First-principles data

hydrogen interstitial defect in a-In-Sb-O, In/Sb = 5/1, site mean
functional: hybrid DFT (HSE06)
remark: a learned potential made the glass; not checked against measurements; some of its traps are shallow in r2SCAN, and may ionise in a larger cell
energy of a hydroxyl with two nearby trapped electrons relative to the hydride in charge state -1: -1.14 eV